Simulation summary

## RbGaS2 (space group C2/c)
DFT (r2SCAN) results
formation energy: -1.25 eV per atom